First-principles data

| compound | system | functional | remark | ΔBE(Si 2p) vs. the mean in the Si interior [eV] |
|---|---|---|---|---|
| crystalline Si(110) with a nitrided SiO2 overlayer | Si atom (bonded to 1 O at 1.64 Å and 3 Si at 2.33 to 2.36 Å; 1.1 Å into the Si from the interface) in a stack | r2SCAN ΔSCF on HSE06 geometries | atoms' shifts narrowly missed their lab check; one small model of the interface; the frozen core made Si's shifts 12% too large in test molecules | 0.85 |